* Cs2CaH2F2 [I4/mmm, no. 139], at 4 GPa: PBE0+SOC volume 20 Å³/atom
* NbFePt2 [P4/mmm, no. 123]: DFT-PBEsol lowest optical phonon at the zone centre (negative if imaginary) 86.39 cm⁻¹
* CsLaS2 [R3m, no. 160]: DFT-PBEsol mean electronic relative permittivity 4.975, long-wavelength refractive index (mean over directions) 2.231, birefringence (extraordinary less ordinary index) -0.159
* ScSb2SeS3Br [Cm, no. 8]: DFT-r2SCAN formation energy -1.0 eV/atom
* TaCu [P4/nmm, no. 129]: DFT-r2SCAN density of states within about 0.2 eV of the Fermi level 0.878 states/eV per atom, mean Fermi velocity 3.283 10⁵ m/s
* CaZrIr2 [P4/mmm, no. 123]: rSCAN (remark: doubtful) density of states within about 0.2 eV of the Fermi level 0.369 states/eV per atom, mean Fermi velocity 5.612 10⁵ m/s
* MgCdSSe [Pmm2, no. 25], +0.8% biaxial strain in the (010) plane: DFT-PBEsol (remark: without LO-TO splitting) highest zone-center phonon frequency 326 cm-1
* In4GeSb2S [I-42m, no. 121]: DFT-HSE06 (remark: doubtful: the gap is so narrow that the bands may be inverted) mean electron effective mass 0.02 m_e